DFT results

When S on O's site next to a vacancy of Si in alpha-quartz SiO2 (space group P3221) (charge 0, atom: S with 2 O at 1.62 Å and 1 Si at 2.47 Å, part of the defect) is calculated with PBEsol ΔSCF on r2SCAN geometries (remark: such values missed their lab check, which had only other elements), the S 2p BE shift referenced to the sulfur-on-oxygen defect with charge 0 is 4.07 eV.